r2SCAN meta-GGA gives La5Ni2Sb [I4/mcm] a magnetisation μ0M of 0.035 T and a degree of spin polarisation at the Fermi energy of 7 %.
r2SCAN meta-GGA gives ScTi₅Ga₃ [P6₃/mcm] a minimum Ti–Ga interatomic distance of 2.57 Å, a nearest-neighbour spacing d(Sc–Sc) of 2.80 Å and a nearest-neighbour spacing d(Ti–Ti) of 2.80 Å.
r2SCAN meta-GGA gives La₄AlSi [R3m] a lanthanum 5d occupation number per atom of 2.2, a lanthanum 5d band centre (filled states only, Fermi level at zero) of -1.27 eV, a lanthanum 4f occupation number per atom of 0.1, a lanthanum 4f band centre (filled states only, Fermi level at zero) of -1.01 eV, an aluminum 3p occupation number per atom of 2.1 and an aluminum 3p band centre (filled states only, Fermi level at zero) of -1.73 eV.
r2SCAN meta-GGA gives Y₂NiIr₃Ga₄ [P4̄m2] an orbital-resolved DOS at EF for Y 4d (eV⁻¹ per Y atom) of 0.51, an orbital-resolved DOS at EF for Ni 3d (eV⁻¹ per Ni atom) of 0.29, an orbital-resolved DOS at EF for Ir 5d (eV⁻¹ per Ir atom) of 0.42, an orbital-resolved DOS at EF for Ga 4s (eV⁻¹ per Ga atom) of 0.055 and an orbital-resolved DOS at EF for Ga 4p (eV⁻¹ per Ga atom) of 0.31.